NpPo2Rb (R-3m, rhombohedral) by r2SCAN+rVV10 → mean electron effective mass 0.63 m_e
Au2MgSr2 (P4/mbm, tetragonal) by DFT (r2SCAN) → nearest neighbours (Au–Au) 2.99 Å, nearest neighbours (Mg–Au) 3.13 Å, nearest neighbours (Sr–Au) 3.14 Å
AlHfMn (Imma, orthorhombic) by DFT (r2SCAN) → net magnetic moment 0.00 μB/atom
MgRu3Sc4 (P4/mmm, tetragonal) by DFT (r2SCAN) → wavelength (dip in reflectance) 450 nm, reflectance (dip in reflectance) 41 %